{"formula": "amorphous InGaZnO4 (cooled at 3 K/ps)", "case": "In atom (neighbours O at 2.11, 2.14, 2.14, 2.20 and 2.22 Å; nearest metal Zn at 2.99 Å; 5.42 Å from the defect) at an O vacancy (charge +1; the missing O was bonded to 1 In, 1 Ga and 2 Zn; nearest metals Zn at 1.9 Å, Ga at 2.0 Å, In at 2.5 Å, Zn at 2.9 Å and Ga at 3.7 Å)", "xc": "r2SCAN", "remark": "a learned potential made the glass; this form is never the stable one in HSE06", "spin-up minus spin-down s-electron count in the atomic PAW sphere [electrons]": 0.003, "p component of the local spin magnetization in the PAW sphere [electrons]": 0.001, "d-projected spin population within the atomic PAW sphere [electrons]": 0.001}
{"formula": "isolated neutral Zr–Au diatomic system", "case": "different orbitals for different spins, lowest state found", "xc": "scalar-relativistic r²SCAN", "number of unpaired electrons (nα − nβ) at r = 0.8 Å": 1, "number of unpaired electrons (nα − nβ) at r = 0.9 Å": 3, "number of unpaired electrons (nα − nβ) at r = 1 Å": 3, "number of unpaired electrons (nα − nβ) at r = 1.1 Å": 3, "number of unpaired electrons (nα − nβ) at r = 1.2 Å": 3, "number of unpaired electrons (nα − nβ) at r = 1.3 Å": 3}